Li2GeO3 (space group Cmc21), Li on Ge's site by HSE06 => transition level above valence band (0/-1) 3.09 eV, transition level below conduction band (0/-1) 2.58 eV, transition level above valence band (-1/-2) 4.45 eV, transition level below conduction band (-1/-2) 1.22 eV, transition level above valence band (-2/-3) 4.86 eV, transition level below conduction band (-2/-3) 0.81 eV
Cs2O2 (space group Immm), O vacancy by DD-RSH-CAM => transition level above valence band (0/-1) 4.72 eV, transition level below conduction band (0/-1) 0.59 eV
β-silicon nitride (space group P6_3/m), native Si interstitial (Si_i) by r2SCAN with HSE06 band edges (remark: further charges may be stable) => transition level above valence band (-1/-2) 4.68 eV, transition level below conduction band (-1/-2) 1.09 eV, transition level above valence band (-2/-3) 5.36 eV, transition level below conduction band (-2/-3) 0.41 eV, transition level above valence band (-3/-4) 5.55 eV, transition level below conduction band (-3/-4) 0.22 eV
GaZnAgTe3 (space group Cm), Te vacancy (V_Te), site 2a at 0.5 0 0.73 by DD-RSH-CAM => transition level above valence band (0/-1) 1.00 eV, transition level below conduction band (0/-1) 0.25 eV, transition level above valence band (-1/-2) 1.02 eV, transition level below conduction band (-1/-2) 0.23 eV
hexagonal La2O3 (space group P-3m1), Pd on La's site by r2SCAN with HSE06 band edges (remark: further charges may be stable) => transition level above valence band (+3/+2) 0.83 eV, transition level below conduction band (+3/+2) 4.46 eV, transition level above valence band (+2/+1) 0.85 eV, transition level below conduction band (+2/+1) 4.44 eV, transition level above valence band (+1/-1) 1.49 eV, transition level below conduction band (+1/-1) 3.80 eV
2H-silicon carbide (space group P6_3mc), Al-for-Si substitution (Al_Si) by HSE06 => transition level above valence band (0/-1) 0.16 eV, transition level below conduction band (0/-1) 3.00 eV; vs experiment: SiC (4H, P63mc): defect level above the valence band 0.23 eV (for Al, acceptor); SiC (phase not stated): defect level above the valence band 201 meV (for Al, acceptor, cubic site)
Ga2BaSe4 (space group Cccm), Se-on-Ga antisite (Se_Ga) by r2SCAN+rVV10 with HSE06 band edges => transition level above valence band (-2/-3) 2.50 eV, transition level below conduction band (-2/-3) 0.32 eV
DyKS2 (space group R-3m), H interstitial defect (H_i) by r2SCAN+rVV10 with HSE06 band edges (remark: 4f levels left out) => transition level above valence band (+1/-1) 2.07 eV, transition level below conduction band (+1/-1) 1.15 eV
Sc2Se3 (scandium(III) selenide) (space group C2/m), F-for-Se substitution (F_Se), site 4i at 0.26 0 0.75 by DD-RSH-CAM => transition level above valence band (+1/0) 1.63 eV, transition level below conduction band (+1/0) 0.01 eV
ordered MoSe0.5S1.5 (space group P3m1), F-for-S substitution (F_S), site 1a at 0 0 0.37 by HSE06 (remark: further charges may be stable) => transition level above valence band (+1/0) 0.72 eV, transition level below conduction band (+1/0) 0.45 eV
In6PtGe2O9 (space group Fm-3m), Sb-for-Ge substitution (Sb_Ge) by HSE06 => transition level above valence band (+1/-1) 1.77 eV, transition level below conduction band (+1/-1) 0.77 eV
wurtzite AlN (space group P63mc), Zr on Al's site next to interstitial N by r²SCAN => transition level above valence band (+2/+1) 0.23 eV, transition level above valence band (+1/0) 1.34 eV, transition level above valence band (0/-2) 3.75 eV
wurtzite ZnSe (space group P63mc), Se on Zn's site by DD-RSH-CAM => transition level above valence band (-1/-2) 2.28 eV, transition level below conduction band (-1/-2) 0.83 eV
α-quartz silicon dioxide (space group P3_221), defect pair of a N-for-O substitution and a P-for-Si substitution (N_O–P_Si) by HSE06 => transition level above valence band (+1/0) 1.65 eV, transition level below conduction band (+1/0) 6.14 eV
příbramite (copper antimony diselenide) (space group Pnma), native Sb interstitial (Sb_i) by HSE06 => transition level above valence band (+3/+1) 0.44 eV, transition level below conduction band (+3/+1) 0.76 eV
GeSi7 (space group P-43m), N on Ge's site by r2SCAN with HSE06 band edges => transition level above valence band (+1/0) 0.77 eV, transition level below conduction band (+1/0) 0.19 eV, transition level above valence band (0/-1) 0.81 eV, transition level below conduction band (0/-1) 0.16 eV